{"compound": "AsCoMn", "space_group": "Pmm2", "method": "DFT (PBEsol)", "cell length a [Å]": 3.521, "b-axis lattice constant [Å]": 3.541, "cell length c [Å]": 5.949, "volumetric mass density [g/cc]": 8.453, "⟨d_NN⟩ [Å]": 2.335, "shortest nearest-neighbor distance [Å]": 2.316}
{"compound": "CdSeO3", "space_group": "Pnma", "system": "Sb substituting for Se, 25% Sb", "method": "DFT (PBEsol)", "cell length a [Å]": 6.221, "b-axis lattice constant [Å]": 8.115, "cell length c [Å]": 5.411, "mean dopant-site bond length (CN = 3) [Å]": 1.938, "atomic volume change ΔΩ/Ω_0 [%]": 1.070}